DFT results

[hybrid DFT (HSE06)] wurtzite AlN [P6_3mc], N vacancy adjacent to a Ga-for-Al substitution (VN–GaAl), charge 0, spin 1/2, about C1 symmetry, nucleus: N with 3 Al at 1.86 to 1.88 Å and 1 Ga at 1.97 Å, 1.97 Å from the atom with the most spin: isotropic part of the nitrogen-14 hyperfine tensor = 18.7 MHz, axial part b of the ¹⁴N hyperfine interaction (A∥ = a_iso + 2b) = 2.35 MHz, ¹⁴N nuclear quadrupole coupling constant = 1.04 MHz, η_Q = 0.21, spin-up minus spin-down electron count in the atom's Voronoi cell = 0.049 electrons, site-projected net spin of s character (PAW sphere) = 0.006 electrons
[hybrid DFT (HSE06)] interstitial H atom near the interface of an Al2O3 layer on Si(001), 0.8 Å into the Si from interface 1, the upper (001) face of Si against Al2O3, bonded to 1 O at charge +1, bonded to 1 Si at charge -1 (remark: one site in one model): spin-only total magnetic moment of the supercell, charge state 0 = 1 μ_B, nearest-neighbour distance of the H atom (H–Si), q = 0 = 1.527 Å, IAO charge of the H atom, charge state 0 = -0.16 e, peak single-atom spin from Hirshfeld population analysis, on Si, in the 0 charge state = 0.32 μ_B
[RPBE on r2SCAN geometries] hexagonal Ti3SiC2 [P6_3/mmc], Fe-for-Ti substitution (FeTi), lowest-energy inequivalent site (remark: not checked against measurements): heat of solution of iron (references: bulk Fe and bulk Ti) = 2.32 eV
[HSE06 on r2SCAN geometries] amorphous oxide of Ga and Zn in the atomic ratio 1:2, Zn atom (bonded to 3 O at 1.87 to 1.96 Å), quenched, defect-free, sample ID 5 (remark: such values missed their lab check; a learned potential made the glass): nuclear quadrupole coupling constant C_Q of ⁶⁷Zn = 49.1 MHz